DFT results

hydroxylated monoclinic ZrO2(-111), with 4.5 bridging OH per nm², surface Zr atom (bonded to 6 O, and to Br of the adsorbate; 1.5 Å below the adsorbate-free surface's top heavy atom; one of 2 alike) beside the adsorbed product of the step O-H* + ZrBr4 → O-ZrBr3* + HBr, coverage 0.75 per nm² by HSE06 ΔSCF on r2SCAN+rVV10 geometries (remark: its lab check passed, but had no case like this; its calibration, in a metal, may not carry over; the product may have lower forms; less sure for a transition metal in a compound) => core-level Zr 3d5/2 binding energy (from the vacuum level of the adsorbate-free surface, calibrated to one measured line) 185.93 eV